Simulation summary

the gas-phase dissociative ionization e⁻ + Co(tmeda) → Co + tmeda⁺ + 2 e⁻, tmeda: tetramethylethylenediamine; B2GP-PLYP-D3(BJ)//ωB97X-D3(BJ) (remark: not checked against measurements; a ground state's spin is unsure; an electronic state is unsure); reaction threshold energy from thermochemistry at 0 K: 7.60 eV
dissociative electron attachment to gas-phase W(CF3)Cl5 producing WCl5⁻ and CF3; ωB97M-V//ωB97X-D3(BJ) (remark: not checked against measurements); reaction threshold energy from thermochemistry at 0 K: -2.76 eV